DFT results

Crystal & Space group & System & Functional & Remark & Result \\
\hline
YAl$_{2}$N$_{3}$ (yttrium aluminum nitride) & P2$_{1}$/m & (100) face, 5.6 Å slab & GGA-PBE & doubtful: it includes the strain energy of another functional's geometry & γ$_{surf}$ 2.80 J m⁻² \\
TiSiC$_{2}$ & P3m1 & - & GLLB-SC & doubtful & directionally averaged hole effective mass (harmonic mean) 2.311 m₀ \\
AuTe2I & #51 & - & GGA-PBEsol & - & calculated band-gap energy 0.00 eV \\
(11$\bar{2}$0) GaAl$_{3}$PAs$_{3}$ surface & R3m & 10.0 Å slab & GGA-PBE & - & γ$_{surf}$ 0.70 J m⁻² \\